First-principles data

compound, space group, theory, result
Sr3GaO2, Pmmn, r2SCAN, ρ 4.69 g/cm^3; cohesive energy E_c 4.42 eV per atom; density of states at the Fermi energy 0.194 per eV per atom
NbFe2Rh3, P4/nmm, r2SCAN, ρ 10.16 g/cm^3; energy above the lowest-energy combination of other phases 74 meV per atom; cohesive energy E_c 5.66 eV per atom; density of states at the Fermi energy 0.43 per eV per atom